{"compound": "BiCuGe₂S₆", "space_group": "C2/c", "method": "r2SCAN shifted to the HSE06 gap", "theoretical onset above band gap [eV]": 0.37, "onset of direct absorption at 10 per μm [eV]": 2.23, "direct absorption at 589 nm [per μm]": 1.9, "efficiency of an ideal solar cell 0.5 μm thick by direct absorption [%]": 17.4}
{"compound": "Ba8Zn2In3", "space_group": "P2/m", "method": "r²SCAN", "log moment slope with log volume": 1.32, "hydrostatic bulk modulus [GPa]": 15.8}
{"compound": "CuSc₆Te₂", "space_group": "P6̄2m", "method": "r²SCAN", "elastic constant (C11) [GPa]": 138, "elastic constant (C12) [GPa]": 56.2, "elastic constant (C13) [GPa]": 44.1, "elastic constant (C33) [GPa]": 123, "elastic constant (C44) [GPa]": 59.1}
{"compound": "C₁₁H₁₄AuCl₄NOS", "space_group": "P1̄", "method": "r2SCAN+rVV10", "hole mass (at 5° from [110]) [m_e]": 20}